Relaxed structures from a DFT study of these cases:
- H2 adsorbed on amorphous HfO2 with 6.7 OH per nm², carrying the product of O-H* + Ru(cymene)(chd) → O-Ru(cymene)(chd·H)*
- the reaction Ru(cymene)(chd·H)* + H2 → RuH(cymene)* + chd·H2 on amorphous HfO2 with 6.7 OH per nm², carrying the product of O-H* + Ru(cymene)(chd) → O-Ru(cymene)(chd·H)*
- the reaction Ru(cymene)(chd·H)* + H2 → Ru(chd·H)(H2)* + cymene (with the co-reactant's H-H bond parted) on amorphous HfO2 with 6.7 OH per nm², carrying the product of O-H* + Ru(cymene)(chd) → O-Ru(cymene)(chd·H)*
- the reaction Ru(cymene)(chd·H)* + H2 → RuH(cymene)(chd·H)* + H* (with that H on an atom that held the fragment) on amorphous HfO2 with 6.7 OH per nm², carrying the product of O-H* + Ru(cymene)(chd) → O-Ru(cymene)(chd·H)*

They can include metastable forms and reference structures, such as a clean host or a free molecule. Learned potentials proposed many of the starting structures, and made any amorphous part.

A slab (C16H38Hf28O63Ru), relaxed in r2SCAN+rVV10 with the first 49 atoms held:
146
Lattice="11.0452 0 0 -0.3012 10.8186 0 0 0 32.5" pbc="T T F"
H 3.936 6.808 6
O 4.146 7.474 6.655
H 0.503 1.544 7.021
H 2.618 3.776 7.006
O 1.034 0.885 7.479
O 1.971 3.436 7.627
H 6.892 8.544 7.691
O 1.544 9.102 7.87
O 9.528 8.735 8.066
Hf 3.057 7.979 8.209
H 4.377 10.627 8.22
O 2.018 6.307 8.3
O 4.565 9.685 8.312
O 6.901 8.256 8.61
Hf -0.088 9.996 8.558
O 10.165 4.413 8.75
Hf 2.333 1.742 8.914
O 4.261 1.958 8.916
Hf 1.026 4.792 8.981
H 6.879 6.044 8.958
O 9.872 0.572 9.287
O 6.962 5.309 9.578
O 7.57 2.533 9.751
Hf 8.725 8.243 9.782
O 1.72 0.124 9.932
Hf 5.617 9.168 10.042
O 1.548 3.061 10.13
Hf 8.717 4.309 10.109
O 3.958 7.954 10.117
Hf 5.618 2.347 10.356
O 9.403 6.454 10.39
O 10.53 9.066 10.431
O 5.564 0.263 10.567
Hf 8.797 1.012 10.78
O 7.66 9.826 10.836
O 0.983 5.385 10.872
O 5.046 4.194 10.951
O 6.887 7.56 10.973
O 9.74 2.813 11.216
Hf 6.206 5.764 11.69
O 1.466 8.172 11.661
Hf 0.732 10.249 11.7
Hf -0.152 6.857 11.828
Hf 0.517 3.438 11.92
O 7.726 4.499 11.956
O 4.279 2.08 12.061
O 6.846 1.814 12.203
Hf 3.387 7.977 12.179
O 5.192 9.052 12.168
O 9.952 0.166 12.265
O 0.979 1.477 12.342
O 4.174 6.113 12.332
O 2.795 10.175 12.548
O 10.296 5.038 12.595
Hf 5.164 0.307 12.651
Hf 7.391 8.695 12.741
Hf 4.026 4.001 12.771
O 9.412 8.088 12.8
O 2.086 3.869 13.154
O 6.742 6.885 13.464
O 6.708 10.456 13.483
Hf 7.48 3.125 13.605
O 5.775 4.248 13.613
O 0.452 9.902 13.727
O 0.401 6.862 13.92
Hf 10.784 1.063 13.992
O -0.073 3.157 14.228
O 3.029 8.106 14.242
O 8.858 1.733 14.283
O 4.426 0.167 14.531
Hf 10.232 5.154 14.58
Hf 2.27 10.091 14.731
O 8.279 4.709 14.799
Hf 10.177 8.592 14.762
O 7.94 8.757 14.846
H 5.781 4.915 14.894
O 6.537 1.845 15.049
O 3.205 5.165 15.012
Hf 7.909 0.12 15.148
O 1.558 1.223 15.079
Hf 1.866 3.323 15.152
O 3.887 2.83 15.277
Hf 7.432 6.705 15.371
Hf 1.953 6.788 15.372
O 9.632 10.514 15.391
O 9.471 6.835 15.631
O 0.752 5.042 15.83
O 5.861 5.365 15.815
O 0.999 8.607 15.863
Hf 4.948 1.363 16.137
O 6.194 10.615 16.66
O 3.086 10.672 16.697
Hf 4.237 4.607 16.799
H 7.606 2.085 16.938
H 9.358 3.706 16.896
H 6.098 9.67 16.889
O 6.668 7.632 16.995
O 2.979 6.44 17.154
O 2.351 3.579 17.265
H 9.101 1.255 17.441
H 2.385 10.676 17.354
O 5.236 2.856 17.546
H 1.683 4.218 17.551
H 7.182 4.494 17.642
H 6.084 7.095 17.551
C 8.348 2.002 17.734
C 8.991 3.376 17.87
H 3.217 6.901 17.961
H 8.516 8.902 17.967
H 9.113 9.342 18.065
C 7.951 4.353 18.406
O 4.851 5.515 18.526
H 9.845 3.325 18.555
H 8.394 5.337 18.595
H 4.051 9.867 18.636
H 3.027 1.202 18.766
C 7.729 1.563 19.046
H 5.471 4.974 19.031
H 7.838 0.512 19.294
C 3.639 1.448 19.625
Ru 5.722 2.355 19.572
H 2.917 3.486 19.577
H 6.299 9.497 19.647
C 7.369 3.82 19.708
H 5.306 8.043 19.671
C 4.154 9.86 19.726
H 2.839 8.153 19.984
H 1.987 9.702 19.991
C 7.736 2.501 20.114
C 3.561 2.793 20.1
C 5.399 9.054 20.075
C 4.499 0.484 20.175
C 2.9 9.194 20.309
H 7.221 4.552 20.501
H 3.963 5.315 20.913
H 7.901 2.222 21.15
C 5.397 0.973 21.173
C 4.347 3.233 21.172
H 5.529 8.962 21.158
H 2.929 9.202 21.402
H 6.164 0.32 21.571
C 5.297 2.304 21.681
C 4.239 4.623 21.709
H 5.183 4.952 22.146
H 5.992 2.629 22.448
H 3.477 4.665 22.493

A slab (C16H36Hf28O63Ru), relaxed in r2SCAN+rVV10 with the first 49 atoms held:
144
Lattice="11.0452 0 0 -0.3012 10.8186 0 0 0 32.5" pbc="T T F"
H 3.936 6.808 6
O 4.146 7.474 6.655
H 0.503 1.544 7.021
H 2.618 3.776 7.006
O 1.034 0.885 7.479
O 1.971 3.436 7.627
H 6.892 8.544 7.691
O 1.544 9.102 7.87
O 9.528 8.735 8.066
Hf 3.057 7.979 8.209
H 4.377 10.627 8.22
O 2.018 6.307 8.3
O 4.565 9.685 8.312
O 6.901 8.256 8.61
Hf -0.088 9.996 8.558
O 10.165 4.413 8.75
Hf 2.333 1.742 8.914
O 4.261 1.958 8.916
Hf 1.026 4.792 8.981
H 6.879 6.044 8.958
O 9.872 0.572 9.287
O 6.962 5.309 9.578
O 7.57 2.533 9.751
Hf 8.725 8.243 9.782
O 1.72 0.124 9.932
Hf 5.617 9.168 10.042
O 1.548 3.061 10.13
Hf 8.717 4.309 10.109
O 3.958 7.954 10.117
Hf 5.618 2.347 10.356
O 9.403 6.454 10.39
O 10.53 9.066 10.431
O 5.564 0.263 10.567
Hf 8.797 1.012 10.78
O 7.66 9.826 10.836
O 0.983 5.385 10.872
O 5.046 4.194 10.951
O 6.887 7.56 10.973
O 9.74 2.813 11.216
Hf 6.206 5.764 11.69
O 1.466 8.172 11.661
Hf 0.732 10.249 11.7
Hf -0.152 6.857 11.828
Hf 0.517 3.438 11.92
O 7.726 4.499 11.956
O 4.279 2.08 12.061
O 6.846 1.814 12.203
Hf 3.387 7.977 12.179
O 5.192 9.052 12.168
O 9.951 0.165 12.267
O 0.978 1.476 12.343
O 4.173 6.112 12.332
O 2.795 10.176 12.55
O 10.296 5.038 12.595
Hf 5.163 0.307 12.652
Hf 7.39 8.696 12.74
Hf 4.026 4.002 12.771
O 9.413 8.088 12.798
O 2.086 3.867 13.154
O 6.741 6.886 13.464
O 6.707 10.457 13.48
Hf 7.48 3.125 13.605
O 5.775 4.248 13.613
O 0.452 9.904 13.728
O 0.402 6.861 13.919
Hf 10.784 1.062 13.994
O -0.073 3.157 14.229
O 3.03 8.105 14.243
O 8.858 1.733 14.283
O 4.43 0.16 14.534
Hf 10.231 5.154 14.58
Hf 2.27 10.09 14.733
O 8.28 4.709 14.8
Hf 10.176 8.592 14.759
O 7.942 8.759 14.84
H 5.784 4.915 14.895
O 6.537 1.844 15.048
O 3.206 5.163 15.012
Hf 7.907 0.121 15.145
O 1.557 1.223 15.082
Hf 1.866 3.323 15.153
O 3.888 2.829 15.281
Hf 7.431 6.709 15.372
Hf 1.953 6.788 15.372
O 9.63 10.512 15.399
O 9.471 6.837 15.631
O 0.752 5.042 15.83
O 5.863 5.365 15.816
O 1 8.606 15.861
Hf 4.949 1.362 16.14
O 6.198 10.614 16.661
O 3.078 10.687 16.702
Hf 4.237 4.605 16.797
H 7.604 2.088 16.941
H 9.36 3.705 16.896
H 6.105 9.665 16.883
O 6.661 7.647 16.983
O 2.977 6.437 17.154
O 2.35 3.577 17.266
H 2.357 10.744 17.334
H 9.098 1.256 17.443
O 5.239 2.854 17.548
H 6.078 7.113 17.543
H 1.685 4.217 17.552
H 7.185 4.497 17.639
C 8.348 2.004 17.736
C 8.993 3.377 17.87
H 3.215 6.894 17.963
C 7.954 4.357 18.403
O 4.85 5.514 18.525
H 9.847 3.326 18.556
H 8.397 5.341 18.591
H 3.924 9.874 18.683
H 3.011 1.224 18.791
C 7.73 1.568 19.05
H 5.475 4.978 19.027
H 7.838 0.518 19.302
H 6.249 9.528 19.507
C 3.63 1.471 19.644
Ru 5.724 2.364 19.575
H 2.928 3.516 19.587
H 5.274 8.067 19.623
C 7.371 3.826 19.707
C 4.116 9.876 19.761
C 5.392 9.081 20.012
C 7.738 2.508 20.116
C 3.568 2.819 20.111
H 2.835 8.166 20.134
C 4.485 0.503 20.193
H 1.981 9.712 20.218
H 7.222 4.56 20.498
C 2.92 9.207 20.454
H 4.002 5.342 20.91
H 5.612 8.995 21.08
C 5.396 0.99 21.18
H 7.904 2.231 21.152
C 4.362 3.256 21.178
H 3.048 9.216 21.54
H 6.16 0.332 21.577
C 5.306 2.322 21.687
C 4.268 4.65 21.709
H 5.213 4.97 22.149
H 6.006 2.646 22.45
H 3.503 4.704 22.489

A slab (C10H28Hf28O63Ru), relaxed in r2SCAN+rVV10 with the first 49 atoms held:
130
Lattice="11.0452 0 0 -0.3012 10.8186 0 0 0 32.5" pbc="T T F"
H 3.936 6.808 6
O 4.146 7.474 6.655
H 0.503 1.544 7.021
H 2.618 3.776 7.006
O 1.034 0.885 7.479
O 1.971 3.436 7.627
H 6.892 8.544 7.691
O 1.544 9.102 7.87
O 9.528 8.735 8.066
Hf 3.057 7.979 8.209
H 4.377 10.627 8.22
O 2.018 6.307 8.3
O 4.565 9.685 8.312
O 6.901 8.256 8.61
Hf -0.088 9.996 8.558
O 10.165 4.413 8.75
Hf 2.333 1.742 8.914
O 4.261 1.958 8.916
Hf 1.026 4.792 8.981
H 6.879 6.044 8.958
O 9.872 0.572 9.287
O 6.962 5.309 9.578
O 7.57 2.533 9.751
Hf 8.725 8.243 9.782
O 1.72 0.124 9.932
Hf 5.617 9.168 10.042
O 1.548 3.061 10.13
Hf 8.717 4.309 10.109
O 3.958 7.954 10.117
Hf 5.618 2.347 10.356
O 9.403 6.454 10.39
O 10.53 9.066 10.431
O 5.564 0.263 10.567
Hf 8.797 1.012 10.78
O 7.66 9.826 10.836
O 0.983 5.385 10.872
O 5.046 4.194 10.951
O 6.887 7.56 10.973
O 9.74 2.813 11.216
Hf 6.206 5.764 11.69
O 1.466 8.172 11.661
Hf 0.732 10.249 11.7
Hf -0.152 6.857 11.828
Hf 0.517 3.438 11.92
O 7.726 4.499 11.956
O 4.279 2.08 12.061
O 6.846 1.814 12.203
Hf 3.387 7.977 12.179
O 5.192 9.052 12.168
O 9.95 0.15 12.267
O 0.972 1.468 12.339
O 4.177 6.111 12.33
O 10.3 5.036 12.597
O 2.803 10.168 12.553
Hf 5.155 0.308 12.651
Hf 7.394 8.701 12.731
Hf 4.023 4.015 12.763
O 9.416 8.079 12.789
O 2.093 3.82 13.15
O 6.74 6.882 13.464
O 6.697 10.45 13.474
Hf 7.452 3.108 13.641
O 5.744 4.23 13.675
O 0.46 9.891 13.73
O 0.407 6.859 13.915
Hf 10.785 1.051 13.989
O -0.08 3.152 14.233
O 3.036 8.094 14.238
O 8.866 1.732 14.259
O 4.413 0.212 14.532
Hf 10.217 5.152 14.58
O 8.264 4.711 14.801
Hf 10.182 8.588 14.753
O 7.963 8.76 14.814
Hf 2.273 10.088 14.753
H 5.794 4.933 14.985
O 3.207 5.124 14.966
Hf 7.92 0.124 15.125
O 1.558 1.203 15.079
O 6.563 1.808 15.086
Hf 1.838 3.296 15.153
O 3.844 2.781 15.429
Hf 7.425 6.728 15.357
Hf 1.963 6.782 15.366
O 9.641 10.51 15.392
O 9.457 6.839 15.626
O 0.746 5.067 15.816
O 5.853 5.407 15.9
O 1.004 8.568 15.868
Hf 4.982 1.239 16.222
Hf 4.196 4.49 16.715
O 3.161 10.536 16.68
O 6.285 10.599 16.685
O 6.584 7.786 16.881
H 6.239 9.638 16.905
O 3.147 6.431 17.113
O 2.268 3.635 17.234
H 5.81 7.387 17.288
O 5.429 2.894 17.39
H 1.632 4.293 17.54
H 2.698 10.474 17.522
H 3.082 6.753 18.015
H 4.789 0.965 18.462
H 4.412 8.759 18.555
O 4.395 4.652 18.878
H 1.838 2.119 18.995
Ru 4.609 2.419 19.085
H 5.274 4.964 19.127
C 2.639 1.709 19.599
C 4.813 8.62 19.563
H 5.777 9.132 19.603
H 1.513 10.45 19.626
H 4.996 7.553 19.729
C 2.686 0.251 19.818
H 2.076 4.327 20.169
C 3.532 10.606 20.327
H 2.894 8.616 20.52
C 4.849 0.857 20.557
C 3.161 2.553 20.649
C 3.838 9.166 20.615
H 5.868 0.553 20.773
C 2.534 3.851 21.036
C 4.386 2.08 21.173
H 3.259 4.546 21.459
H 1.751 3.667 21.777
H 4.977 2.655 21.875
C 4.38 8.952 22.029
H 4.552 7.891 22.215
H 5.332 9.47 22.168
H 3.681 9.325 22.78

A slab (C16H38Hf28O63Ru), relaxed in r2SCAN+rVV10 with the first 49 atoms held:
146
Lattice="11.0452 0 0 -0.3012 10.8186 0 0 0 32.5" pbc="T T F"
H 3.936 6.808 6
O 4.146 7.474 6.655
H 0.503 1.544 7.021
H 2.618 3.776 7.006
O 1.034 0.885 7.479
O 1.971 3.436 7.627
H 6.892 8.544 7.691
O 1.544 9.102 7.87
O 9.528 8.735 8.066
Hf 3.057 7.979 8.209
H 4.377 10.627 8.22
O 2.018 6.307 8.3
O 4.565 9.685 8.312
O 6.901 8.256 8.61
Hf -0.088 9.996 8.558
O 10.165 4.413 8.75
Hf 2.333 1.742 8.914
O 4.261 1.958 8.916
Hf 1.026 4.792 8.981
H 6.879 6.044 8.958
O 9.872 0.572 9.287
O 6.962 5.309 9.578
O 7.57 2.533 9.751
Hf 8.725 8.243 9.782
O 1.72 0.124 9.932
Hf 5.617 9.168 10.042
O 1.548 3.061 10.13
Hf 8.717 4.309 10.109
O 3.958 7.954 10.117
Hf 5.618 2.347 10.356
O 9.403 6.454 10.39
O 10.53 9.066 10.431
O 5.564 0.263 10.567
Hf 8.797 1.012 10.78
O 7.66 9.826 10.836
O 0.983 5.385 10.872
O 5.046 4.194 10.951
O 6.887 7.56 10.973
O 9.74 2.813 11.216
Hf 6.206 5.764 11.69
O 1.466 8.172 11.661
Hf 0.732 10.249 11.7
Hf -0.152 6.857 11.828
Hf 0.517 3.438 11.92
O 7.726 4.499 11.956
O 4.279 2.08 12.061
O 6.846 1.814 12.203
Hf 3.387 7.977 12.179
O 5.192 9.052 12.168
O 9.951 0.165 12.266
O 0.978 1.476 12.341
O 4.173 6.112 12.331
O 2.796 10.174 12.547
O 10.296 5.038 12.596
Hf 5.164 0.307 12.651
Hf 7.391 8.696 12.741
Hf 4.026 4.003 12.77
O 9.412 8.087 12.8
O 2.086 3.865 13.154
O 6.741 6.885 13.464
O 6.707 10.457 13.483
Hf 7.479 3.124 13.606
O 5.773 4.245 13.616
O 0.451 9.901 13.726
O 0.402 6.861 13.92
Hf 10.785 1.062 13.992
O -0.073 3.157 14.229
O 3.03 8.104 14.241
O 8.858 1.732 14.282
O 4.425 0.169 14.531
Hf 10.232 5.154 14.58
Hf 2.27 10.09 14.731
O 8.279 4.709 14.8
Hf 10.177 8.591 14.763
O 7.941 8.757 14.846
H 5.781 4.913 14.9
O 3.206 5.159 15.01
Hf 7.911 0.12 15.147
O 1.561 1.221 15.077
O 6.537 1.843 15.053
Hf 1.866 3.322 15.154
O 3.886 2.827 15.291
Hf 7.431 6.704 15.37
Hf 1.955 6.786 15.372
O 9.634 10.514 15.392
O 9.47 6.834 15.631
O 0.753 5.043 15.83
O 5.862 5.363 15.821
O 1 8.605 15.864
Hf 4.951 1.356 16.141
O 6.2 10.611 16.663
O 3.091 10.653 16.694
Hf 4.236 4.599 16.801
H 7.607 2.096 16.938
H 9.356 3.725 16.916
H 6.108 9.665 16.889
O 6.667 7.637 16.992
O 2.988 6.44 17.149
O 2.346 3.582 17.267
H 9.104 1.266 17.437
H 2.403 10.612 17.363
H 6.081 7.1 17.548
O 5.238 2.848 17.55
H 1.679 4.222 17.552
C 8.349 2.009 17.735
H 7.174 4.499 17.662
C 8.987 3.384 17.885
H 3.223 6.894 17.96
H 8.576 8.86 17.97
H 9.182 9.284 18.083
C 7.942 4.352 18.427
O 4.838 5.497 18.538
H 9.839 3.329 18.573
H 8.381 5.336 18.627
H 4.113 9.834 18.617
H 3.045 1.149 18.749
C 7.73 1.556 19.043
H 5.452 4.955 19.047
H 7.842 0.503 19.281
C 3.648 1.401 19.612
Ru 5.719 2.333 19.571
H 2.899 3.428 19.563
C 7.358 3.806 19.723
H 5.367 8.019 19.672
H 6.348 9.481 19.658
C 4.198 9.823 19.708
H 2.902 8.098 19.934
H 2.028 9.635 19.938
C 7.731 2.485 20.119
C 3.549 2.744 20.091
C 5.446 9.03 20.076
C 4.517 0.446 20.164
C 2.942 9.138 20.267
H 7.204 4.531 20.522
H 3.904 5.269 20.916
C 5.402 0.945 21.169
H 7.894 2.199 21.153
C 4.321 3.191 21.169
H 5.563 8.943 21.16
H 2.954 9.137 21.361
H 6.176 0.302 21.571
C 5.283 2.274 21.678
C 4.189 4.578 21.71
H 5.126 4.919 22.151
H 5.969 2.607 22.45
H 3.423 4.605 22.491

A slab (C16H38Hf28O63Ru), relaxed in r2SCAN+rVV10 with the first 49 atoms held:
146
Lattice="11.0452 0 0 -0.3012 10.8186 0 0 0 32.5" pbc="T T F"
H 3.936 6.808 6
O 4.146 7.474 6.655
H 0.503 1.544 7.021
H 2.618 3.776 7.006
O 1.034 0.885 7.479
O 1.971 3.436 7.627
H 6.892 8.544 7.691
O 1.544 9.102 7.87
O 9.528 8.735 8.066
Hf 3.057 7.979 8.209
H 4.377 10.627 8.22
O 2.018 6.307 8.3
O 4.565 9.685 8.312
O 6.901 8.256 8.61
Hf -0.088 9.996 8.558
O 10.165 4.413 8.75
Hf 2.333 1.742 8.914
O 4.261 1.958 8.916
Hf 1.026 4.792 8.981
H 6.879 6.044 8.958
O 9.872 0.572 9.287
O 6.962 5.309 9.578
O 7.57 2.533 9.751
Hf 8.725 8.243 9.782
O 1.72 0.124 9.932
Hf 5.617 9.168 10.042
O 1.548 3.061 10.13
Hf 8.717 4.309 10.109
O 3.958 7.954 10.117
Hf 5.618 2.347 10.356
O 9.403 6.454 10.39
O 10.53 9.066 10.431
O 5.564 0.263 10.567
Hf 8.797 1.012 10.78
O 7.66 9.826 10.836
O 0.983 5.385 10.872
O 5.046 4.194 10.951
O 6.887 7.56 10.973
O 9.74 2.813 11.216
Hf 6.206 5.764 11.69
O 1.466 8.172 11.661
Hf 0.732 10.249 11.7
Hf -0.152 6.857 11.828
Hf 0.517 3.438 11.92
O 7.726 4.499 11.956
O 4.279 2.08 12.061
O 6.846 1.814 12.203
Hf 3.387 7.977 12.179
O 5.192 9.052 12.168
O 9.951 0.165 12.266
O 0.978 1.476 12.342
O 4.173 6.112 12.33
O 2.795 10.174 12.548
O 10.297 5.038 12.596
Hf 5.165 0.308 12.651
Hf 7.392 8.695 12.741
Hf 4.026 4.002 12.77
O 9.413 8.087 12.8
O 2.086 3.864 13.155
O 6.742 6.884 13.463
O 6.707 10.456 13.482
Hf 7.48 3.124 13.605
O 5.774 4.245 13.616
O 0.451 9.901 13.727
O 0.402 6.861 13.921
Hf 10.785 1.063 13.993
O -0.073 3.157 14.23
O 3.03 8.104 14.241
O 8.858 1.733 14.282
O 4.424 0.173 14.53
Hf 10.232 5.153 14.581
Hf 2.27 10.091 14.73
O 8.279 4.708 14.799
Hf 10.177 8.592 14.764
O 7.94 8.757 14.845
H 5.781 4.914 14.898
O 3.206 5.16 15.01
Hf 7.91 0.12 15.147
O 1.56 1.222 15.078
O 6.537 1.842 15.05
Hf 1.866 3.322 15.154
O 3.886 2.827 15.291
Hf 7.431 6.706 15.37
Hf 1.955 6.787 15.372
O 9.633 10.513 15.392
O 9.469 6.834 15.63
O 0.753 5.043 15.831
O 5.862 5.366 15.818
O 1 8.605 15.865
Hf 4.951 1.357 16.141
O 6.199 10.61 16.661
O 3.094 10.655 16.695
Hf 4.238 4.6 16.799
H 7.613 2.089 16.935
H 9.362 3.716 16.907
H 6.107 9.663 16.884
O 6.664 7.639 16.991
O 2.987 6.438 17.151
O 2.348 3.581 17.268
H 9.11 1.259 17.434
H 2.41 10.616 17.368
O 5.243 2.85 17.548
H 6.079 7.102 17.546
H 1.682 4.221 17.552
C 8.355 2.002 17.73
H 7.179 4.488 17.654
C 8.994 3.378 17.877
H 3.224 6.894 17.961
H 8.559 8.856 17.983
H 9.184 9.247 18.107
C 7.949 4.347 18.417
O 4.844 5.498 18.534
H 9.846 3.324 18.564
H 8.386 5.333 18.611
H 4.123 9.838 18.615
H 3.047 1.164 18.748
C 7.737 1.553 19.039
H 5.463 4.956 19.039
H 7.846 0.501 19.279
C 3.653 1.412 19.61
Ru 5.727 2.335 19.569
H 2.91 3.442 19.567
C 7.37 3.804 19.717
H 5.343 8.014 19.688
H 6.338 9.467 19.703
C 4.19 9.83 19.708
H 2.872 8.12 19.931
H 2.015 9.666 19.895
C 7.74 2.484 20.114
C 3.559 2.754 20.092
C 5.423 9.023 20.098
C 4.519 0.454 20.161
C 2.917 9.164 20.249
H 7.219 4.531 20.515
H 3.926 5.276 20.92
H 7.903 2.198 21.148
C 5.407 0.948 21.166
C 4.335 3.197 21.169
H 5.515 8.93 21.184
H 2.906 9.181 21.343
H 6.178 0.3 21.566
C 5.294 2.276 21.676
C 4.209 4.583 21.713
H 5.149 4.92 22.153
H 5.983 2.606 22.446
H 3.446 4.612 22.496

A slab (C16H36Hf28O63Ru), relaxed in r2SCAN+rVV10 with the first 49 atoms held:
144
Lattice="11.0452 0 0 -0.3012 10.8186 0 0 0 32.5" pbc="T T F"
H 3.936 6.808 6
O 4.146 7.474 6.655
H 0.503 1.544 7.021
H 2.618 3.776 7.006
O 1.034 0.885 7.479
O 1.971 3.436 7.627
H 6.892 8.544 7.691
O 1.544 9.102 7.87
O 9.528 8.735 8.066
Hf 3.057 7.979 8.209
H 4.377 10.627 8.22
O 2.018 6.307 8.3
O 4.565 9.685 8.312
O 6.901 8.256 8.61
Hf -0.088 9.996 8.558
O 10.165 4.413 8.75
Hf 2.333 1.742 8.914
O 4.261 1.958 8.916
Hf 1.026 4.792 8.981
H 6.879 6.044 8.958
O 9.872 0.572 9.287
O 6.962 5.309 9.578
O 7.57 2.533 9.751
Hf 8.725 8.243 9.782
O 1.72 0.124 9.932
Hf 5.617 9.168 10.042
O 1.548 3.061 10.13
Hf 8.717 4.309 10.109
O 3.958 7.954 10.117
Hf 5.618 2.347 10.356
O 9.403 6.454 10.39
O 10.53 9.066 10.431
O 5.564 0.263 10.567
Hf 8.797 1.012 10.78
O 7.66 9.826 10.836
O 0.983 5.385 10.872
O 5.046 4.194 10.951
O 6.887 7.56 10.973
O 9.74 2.813 11.216
Hf 6.206 5.764 11.69
O 1.466 8.172 11.661
Hf 0.732 10.249 11.7
Hf -0.152 6.857 11.828
Hf 0.517 3.438 11.92
O 7.726 4.499 11.956
O 4.279 2.08 12.061
O 6.846 1.814 12.203
Hf 3.387 7.977 12.179
O 5.192 9.052 12.168
O 9.95 0.165 12.268
O 0.977 1.475 12.342
O 4.174 6.112 12.331
O 2.796 10.174 12.548
O 10.297 5.037 12.596
Hf 5.162 0.307 12.651
Hf 7.39 8.696 12.74
Hf 4.026 4.003 12.771
O 9.413 8.087 12.798
O 2.087 3.862 13.154
O 6.741 6.885 13.465
O 6.706 10.456 13.481
Hf 7.479 3.125 13.606
O 5.773 4.245 13.618
O 0.451 9.902 13.727
O 0.401 6.861 13.919
Hf 10.786 1.062 13.994
O -0.073 3.156 14.231
O 3.03 8.104 14.24
O 8.859 1.732 14.282
O 4.425 0.172 14.531
Hf 10.231 5.154 14.581
Hf 2.27 10.09 14.732
O 8.279 4.709 14.8
Hf 10.177 8.591 14.759
O 7.943 8.758 14.84
H 5.783 4.914 14.905
O 3.206 5.157 15.009
Hf 7.911 0.12 15.144
O 1.561 1.22 15.078
O 6.539 1.844 15.054
Hf 1.867 3.321 15.155
O 3.886 2.825 15.298
Hf 7.43 6.709 15.372
Hf 1.957 6.786 15.37
O 9.632 10.511 15.399
O 9.47 6.836 15.631
O 0.753 5.044 15.83
O 5.863 5.364 15.825
O 1.002 8.604 15.862
Hf 4.954 1.353 16.143
O 3.097 10.646 16.694
O 6.207 10.61 16.663
Hf 4.236 4.597 16.802
H 7.606 2.111 16.94
H 9.35 3.746 16.927
H 6.121 9.661 16.886
O 6.657 7.655 16.98
O 2.99 6.441 17.146
O 2.344 3.583 17.268
H 9.105 1.285 17.435
H 2.422 10.589 17.374
H 6.073 7.123 17.539
O 5.239 2.847 17.553
H 1.678 4.224 17.552
C 8.347 2.023 17.737
H 7.166 4.51 17.676
C 8.981 3.399 17.894
H 3.224 6.893 17.959
C 7.934 4.362 18.44
O 4.827 5.492 18.544
H 9.833 3.343 18.582
H 8.369 5.346 18.645
H 4.122 9.826 18.617
H 3.045 1.142 18.746
C 7.73 1.562 19.043
H 5.441 4.95 19.054
H 7.843 0.508 19.277
C 3.647 1.394 19.61
Ru 5.717 2.331 19.574
H 2.896 3.42 19.561
C 7.351 3.807 19.733
H 5.365 8.01 19.683
H 6.348 9.47 19.675
C 4.198 9.817 19.709
H 2.897 8.095 19.926
H 2.027 9.635 19.931
C 7.727 2.486 20.123
C 3.545 2.736 20.09
C 5.443 9.022 20.086
C 4.516 0.441 20.164
C 2.939 9.133 20.261
H 7.192 4.527 20.535
H 3.896 5.262 20.917
C 5.4 0.941 21.17
H 7.891 2.195 21.156
C 4.315 3.184 21.17
H 5.552 8.935 21.171
H 2.947 9.13 21.355
H 6.173 0.298 21.573
C 5.278 2.269 21.679
C 4.179 4.57 21.712
H 5.114 4.912 22.156
H 5.962 2.602 22.453
H 3.411 4.596 22.49
